DFT results

trigonal Ta3Re2Ir in P-3m1, trigonal / PBE / net magnetization 0.00 μB per atom
tetragonal SrPdGe3 in I4mm, tetragonal / r2SCAN / V/N 20.6 Å³ per atom
monoclinic RbRuCl6 in C2/c, monoclinic / r²SCAN+rVV10 / maximum local moment m_max 1.76 μ_B / saturation magnetic polarisation J_s 0.00 T / magnetic energy difference ΔE = E_other − E_FM (lowest-energy other order) -17 meV per magnetic atom
YPt2B in P6222 / r2SCAN / shear modulus μ 55 GPa / elastic modulus 149 GPa
tetragonal KNaO in P4/nmm, tetragonal / r²SCANh / formation energy per atom -1.24 eV/atom
monoclinic Li2YVN3 in C2/m, monoclinic / HSE06 / calculated energy gap 1.20 eV
cubic Fr2TiF6 in Fm-3m, cubic / HSE06 / net magnetization 0.00 μB per atom
monoclinic sodium cuprate(III) in C2/m, monoclinic / r2SCAN / reaction energy for O2 evolution 2.55 eV per molecule / mass of O2 liberated in step 1 per unit mass of starting material 6.7 %